{"formula": "the aqueous cleavage of the Si-N bond of Si(CH3)(NH2)2-NHSiH3 (a cluster model of SiCN) by HF2⁻", "case": "3 further explicit waters, etchant at 1 mol/L, associative path", "xc": "ωB97M-V/SMD//B3LYP-D4", "remark": "this method missed its lab check", "relative free energy of the product complex (PC) at 25 °C, with the sum of the isolated reactants set to zero [kJ mol⁻¹]": -6.7}
{"formula": "Si-O scission by HF with HCl (aqueous, SiO₂ modeled as the cluster Si(OSiH₃)F₂-OSiH₃)", "case": "associative reaction path, 1 M etchant as a preformed complex, 3 added explicit waters", "xc": "ωB97M-V/SMD//B3LYP-D4", "remark": "this method missed its lab check", "relative free energy of the product complex (PC) at 25 °C, with the sum of the isolated reactants set to zero [kJ mol⁻¹]": 29.6}